Ge→Ru substitution (Ge in place of Ru) at the Σ3 (111)[1-10] symmetric tilt GB in CsCl-structure RuAl (solute swapped for a Ru atom 1.2 Å from the plane of the boundary, one per 0.62 nm² of boundary area) was studied in r2SCAN (remark: not checked against measurements), where its impurity segregation energy with respect to a substitutional lattice site in bulk RuAl (negative if bound) equals -0.93 eV.